Simulation summary

Crystal & Space group & Theory & Electronic density of states near the Fermi level (within about 0.2 eV) [states/eV per atom] \\
\hline
TiIrSi2 & P21/m & DFT (LDA) & 0.544 \\